DFT results

crystal  case  theory  remark  a_iso(²⁷Al) [MHz]  axial part b of the aluminum-27 hyperfine interaction (A∥ = A_iso + 2b) [MHz]
sapphire (Al2O3)  V_O center, charge +1, spin 1/2, about C2 symmetry, nucleus: Al with 5 O at 1.84 to 1.95 Å, with the most spin, mean of 2 alike  DD-PBE0 on HSE06 geometries  the isotropic part lacks core polarization  138  12.8